At the r²SCAN level, LuBiS3 (Pnma) shows a volume per atom of 23.1 Å³ per atom.
According to r2SCAN+U, MoSi2O6 (C2/c) has a magnetic moment of 0.22 μB per atom.
According to derived from HSE06, and from the study of self-trapping (r2SCAN, with the carrier's self-interaction removed), Ta2ThO7 (C2/m) has a calculated band gap E_g less the depth of the STH state of 2.05 eV.
According to r²SCAN, the (110) facet of thiogallate-type cadmium thioaluminate has a surface energy of 0.72 J/m2.